1. LaPd2Al4Si (P4/nmm), point defect Cu(Si), 1 out of 4: HSE06 (remark: doubtful) energy of substitution 1.3 eV
2. Ti3TaMo8 (Immm), (001)-oriented surface, 9.5 Å thick: SG4 γ_surf 4.0 J m-2
3. BaSr2Fe2PbO9 (P-3m1): r2SCAN (remark: doubtful: the cell and its end members may not have kept one structure) E_mix (ref. Ba3Fe2PbO9 and Sr3Fe2PbO9, both P-3m1) 8.412 meV per atom
4. BaCaRh6Ge4 (P6/mmm): MS-B86bl (remark: doubtful) mean density of states in a window of roughly ±0.4 eV centred on EF 0.396 states/eV per atom
5. InP (P42/mnm), (001) surface, 14.6 Å film: PBEsol γ_surf 0.7 J m-2 [measured: InP (F-43m): surface energy 0.86 J/m² ((110) face, fracture surface energy)]
6. Ti3Al (trititanium aluminide) (Pmmn): BLYP (remark: doubtful: it includes the strain energy of another functional's geometry) formation energy from the elements -0.2 eV per atom [measured: Ti3Al (ε): formation enthalpy -110 kJ/mol]
7. Mg6In2N (Fm-3m): HSE06 mean density of states in a window of roughly ±0.2 eV centred on EF 0.394 states/eV per atom
8. Cu5Al4 (I4/mmm), Pd substituting for Cu (next to 4 Al and 8 Cu), 1 in 15: LDA mean density of states in a window of roughly ±0.4 eV centred on EF 0.276 states/eV per atom